compound; case; functional; remark; number of contacts per unit area between film O and electrode Ti atoms [per nm²]; closest O(film)···Ti(electrode) contact [Å]; average length of interfacial contacts between O atoms of the film and Ti atoms of the electrode [Å]; number of contacts per unit area between film Ge and electrode Ti atoms [per nm²]; closest Ge(film)···Ti(electrode) contact [Å]; average length of interfacial contacts between Ge atoms of the film and Ti atoms of the electrode [Å]
a shorted capacitor of polar (Pca21) Hf0.5Zr0.5O2 (001) between Ti-ended TiN(111) electrodes; 8 cation planes thick, ordered alloy, rock-salt TiN strained to fit the film, single domain, polarization counted from cubic fluorite, with Ge in place of all the outermost cations at its top interface, polarized toward the top interface, at the interface that the polarization points toward; r2SCAN+rVV10; "not checked against measurements; an interface reacted; the film reconstructed here"; 22.7; 1.94; 1.99; 11.4; 2.49; 2.82